Task: estimate the rVV10 result for Ga₂NP [P3̄m1].
Answer: density 4.206 g/cm³, mean distance to the nearest neighbour 2.163 Å, lattice constant a 3.270 Å, lattice constant c 15.73 Å and mean distance from the Ga site to its first shell of neighbours 2.025 Å

Task: estimate the r²SCAN result for Ga₂AlN₃ [Immm].
Answer: density 6.386 g/cm³, mean distance to the nearest neighbour 2.064 Å, lattice constant a 2.945 Å, lattice constant b 4.164 Å, lattice constant c 8.841 Å and mean distance from the Ga site to its 6 nearest neighbours 2.096 Å

Q: What does r²SCAN give for rock-salt barium monotelluride?
A: The density is 4.997 g/cm³, the mean distance to the nearest neighbour is 3.531 Å, the lattice constant a is 7.062 Å and the mean distance from the Te site to its 6 nearest neighbours is 3.531 Å.
Experimentally, BaTe (Fm-3m) has a density of 5.13 g/cm³ (298 K) and a = 7 Å (cF8).

Q: What does PBE give for GeSiO₄ [P1] (ordered, space group P1, 25% unlike pairs)?
A: The density is 2.797 g/cm³ and the mean distance to the nearest neighbour is 1.681 Å.

Q: What does PBE give for ZrCoSi₂ [P4/mmm]?
A: The density is 5.963 g/cm³, the mean distance to the nearest neighbour is 2.718 Å, the lattice constant a is 3.889 Å, the lattice constant c is 3.799 Å and the mean distance from the Co site to its 12 nearest neighbours is 2.729 Å.

Task: estimate the PBEsol result for Sn₃S₂Se [I4/mmm].
Answer: density 5.641 g/cm³, mean distance to the nearest neighbour 2.860 Å, lattice constant a 4.108 Å, lattice constant c 17.41 Å and mean distance from the Sn site to its 6 nearest neighbours 2.904 Å

Task: estimate the r²SCAN result for Pb2InVO6 [P4/mmm].
Answer: density 8.592 g/cm³, mean distance to the nearest neighbour 2.104 Å, lattice constant a 4.044 Å, lattice constant c 7.990 Å and mean distance from the Pb site to its 12 nearest neighbours 2.853 Å

Q: What does LDA give for Zr₄Bi₅P₃ [Pm]?
A: The density is 8.907 g/cm³, the mean distance to the nearest neighbour is 2.780 Å, the lattice constant a is 6.833 Å, the lattice constant b is 3.663 Å, the lattice constant c is 11.20 Å and the β of the conventional cell is 91.59 °.

Q: What does PBE+D3(BJ) give for W₃TiSe₅Te₃ [Pm]?
A: The density is 8.829 g/cm³, the mean distance to the nearest neighbour is 2.583 Å, the lattice constant a is 5.914 Å, the lattice constant b is 3.393 Å, the lattice constant c is 12.91 Å and the β of the conventional cell is 90.14 °.

Q: What does r²SCAN+rVV10 give for HfSiC₂ [P6̄m2]?
A: The density is 7.366 g/cm³, the mean distance to the nearest neighbour is 2.010 Å, the lattice constant a is 3.481 Å, the lattice constant c is 4.954 Å and the mean distance from the Hf site to its 3 nearest neighbours is 2.010 Å.

Q: What does PBE give for WCrO₆ [P4/mmm]?
A: The density is 5.252 g/cm³, the mean distance to the nearest neighbour is 1.850 Å, the lattice constant a is 3.757 Å, the lattice constant c is 7.432 Å and the mean distance from the Cr site to its 6 nearest neighbours is 1.853 Å.

Task: estimate the PBE+D3(BJ) result for gallium sesquiselenide [R3̄m].
Answer: density 5.905 g/cm³, mean distance to the nearest neighbour 2.551 Å, lattice constant a 3.730 Å, lattice constant c 26.35 Å and mean distance from the Ga site to its 6 nearest neighbours 2.636 Å

Task: estimate the PBEsol result for Ge₃Hf₃N₈ [Pm].
Answer: density 7.067 g/cm³, mean distance to the nearest neighbour 1.911 Å, lattice constant a 8.293 Å, lattice constant b 3.265 Å, lattice constant c 8.334 Å and β of the conventional cell 115.7 °

Q: What does PBE give for HfNb₅ [P2/m]?
A: The density is 9.473 g/cm³, the mean distance to the nearest neighbour is 2.846 Å, the lattice constant a is 2.934 Å, the lattice constant b is 4.674 Å, the lattice constant c is 8.221 Å and the β of the conventional cell is 90.21 °.

Task: estimate the PBEsol result for ZrVIrSi₂ [I4̄m2].
Answer: density 8.380 g/cm³, mean distance to the nearest neighbour 2.475 Å, lattice constant a 3.929 Å, lattice constant c 10.03 Å and mean distance from the Ir site to its 8 nearest neighbours 2.584 Å

Q: What does PBEsol give for magnesium silicon diphosphide [R3̄m]?
A: The density is 2.897 g/cm³, the mean distance to the nearest neighbour is 2.480 Å, the lattice constant a is 3.483 Å, the lattice constant c is 18.71 Å and the mean distance from the P site to its 6 nearest neighbours is 2.551 Å.
When MgSiP2 (chalcopyrite, I-42d) is measured, the density is 2.296 g/cm³ (X-ray).

Task: estimate the PBEsol result for calcium ruthenium trioxide [I4/mcm].
Answer: density 5.570 g/cm³, mean distance to the nearest neighbour 2.027 Å, lattice constant a 5.462 Å, lattice constant c 7.560 Å and mean distance from the Ca site to its 12 nearest neighbours 2.730 Å

Q: What does PBEsol give for VSi₄C₅ [P3m1]?
A: The density is 3.516 g/cm³, the mean distance to the nearest neighbour is 1.889 Å, the lattice constant a is 3.083 Å, the lattice constant c is 12.82 Å and the mean distance from the V site to its 4 nearest neighbours is 1.950 Å.

Q: What does r²SCAN give for Al₃AsSb₂ [Cc]?
A: The density is 4.072 g/cm³, the mean distance to the nearest neighbour is 2.539 Å, the lattice constant a is 7.360 Å, the lattice constant b is 12.76 Å, the lattice constant c is 7.352 Å and the β of the conventional cell is 109.3 °.

Task: estimate the rev-vdW-DF2 result for SnWS4 [P3m1].
Answer: density 5.811 g/cm³, mean distance to the nearest neighbour 2.500 Å, lattice constant a 3.471 Å, lattice constant c 11.80 Å and mean distance from the W site to its 6 nearest neighbours 2.464 Å

Q: What does r²SCAN give for NbPbS₂ [P6₃/mmc]?
A: The density is 6.864 g/cm³, the mean distance to the nearest neighbour is 2.591 Å, the lattice constant a is 3.380 Å, the lattice constant c is 17.81 Å and the mean distance from the Nb site to its 6 nearest neighbours is 2.482 Å.

Task: estimate the PBE result for CsCl-type LiAg [Pm-3m].
Answer: density 5.962 g/cm³, mean distance to the nearest neighbour 2.749 Å, lattice constant a 3.174 Å and mean distance from the Li site to its 8 nearest neighbours 2.749 Å
When it is measured, the density is 5.99 g/cm³ (CsCl type) and a = 3.168 Å (CsCl type).

Task: estimate the PBE result for Ga₂TaNbN₄ [P3m1] (ordered, space group P3m1, 20% unlike pairs).
Answer: density 7.511 g/cm³ and mean distance to the nearest neighbour 2.131 Å

Task: estimate the r²SCAN+rVV10 result for SnWTe4 [P3m1].
Answer: density 7.609 g/cm³, mean distance to the nearest neighbour 2.839 Å, lattice constant a 3.864 Å, lattice constant c 13.72 Å and mean distance from the W site to its 6 nearest neighbours 2.780 Å